{"formula": "RuNb2Te4", "sg": "C2/m, No. 12", "case": "(110) surface plane, film thickness 7.1 Å", "xc": "PBEsol", "surface energy γ [J/m^2]": 0.78}
{"formula": "CaAg3Ga3", "sg": "P21/m", "case": "(010) surface, 4.4 Å film", "xc": "HSE12s", "remark": "doubtful: it includes the strain energy of another functional's geometry", "surface energy γ [J/m^2]": 0.74}